Computed values

Task: estimate the rev-vdW-DF2 result for adsorbed Ir(C₂H₄)₂(acac) on the iridium (211) surface (acac: acetylacetonate).
Answer: shortest Ir(adsorbate)–Ir(surface) bond length 2.69 Å, closest C(ads)–Ir(surf) contact 2.21 Å, closest H(ads)–Ir(surf) contact 1.77 Å, closest O(ads)–Ir(surf) contact 2.07 Å, maximum Ir–C bond distance in the adsorbate 2.16 Å and r(C–H) within the adsorbate 1.23 Å